First-principles data

Ca-Rh-Pt compound Ca4RhPt [C2/c, No. 15] by r2SCAN meta-GGA => electric field gradient Vzz at Rh -9.82 ×10²¹ V/m², ηQ(Rh) 0.44
Fe5RuAl6 [P2/m] by r2SCAN meta-GGA => electric field gradient Vzz at Ru -1.50 ×10²¹ V/m², ηQ(Ru) 0.47, Ru NQCC (absolute value) 16.7 MHz, highest Ru NQR frequency 4.81 MHz
Hf3Cu4Ge4 [Immm] by r2SCAN meta-GGA => electric field gradient Vzz at Cu -1.44 ×10²¹ V/m², ηQ(Cu) 0.45, Cu NQCC (absolute value) 7.67 MHz, highest Cu NQR frequency 3.96 MHz
calcium mercury cadmium fluoride CaHg2CdF8 [I-4m2, No. 119] by r2SCAN meta-GGA => electric field gradient Vzz at Ca -0.189 ×10²¹ V/m², ηQ(Ca) 0.00, Ca NQCC (absolute value) 0.186 MHz, highest Ca NQR frequency 0.040 MHz, electric field gradient Vzz at Cd -0.25 ×10²¹ V/m², ηQ(Cd) 0.00
Ca-Cu-Al compound CaCu4Al6 [P-6m2, No. 187] by r2SCAN meta-GGA => electric field gradient Vzz at Ca -1.37 ×10²¹ V/m², ηQ(Ca) 0.00, Ca NQCC (absolute value) 1.35 MHz, highest Ca NQR frequency 0.290 MHz
BaAgZn [P63/mmc] by r2SCAN meta-GGA => electric field gradient Vzz at Ba -3.76 ×10²¹ V/m², ηQ(Ba) 0.00, Ba NQCC (absolute value) 21.5 MHz, highest Ba NQR frequency 10.7 MHz, electric field gradient Vzz at Ag 8.86 ×10²¹ V/m², ηQ(Ag) 0.00
Tl2SbBr5 [C2, No. 5] by r2SCAN+rVV10 => electric field gradient Vzz at Tl 3.39 ×10²¹ V/m², ηQ(Tl) 0.61, electric field gradient Vzz at Sb 1.23 ×10²¹ V/m², ηQ(Sb) 0.49, Sb NQCC (absolute value) 16.2 MHz, highest Sb NQR frequency 4.65 MHz
calcium tantalum molybdenum oxide Ca2TaMoO6 [C2/m, No. 12] by r2SCAN+U => electric field gradient Vzz at Ca -2.86 ×10²¹ V/m², ηQ(Ca) 0.51, Ca NQCC (absolute value) 2.82 MHz, highest Ca NQR frequency 0.589 MHz, electric field gradient Vzz at Ta -4.15 ×10²¹ V/m², ηQ(Ta) 0.14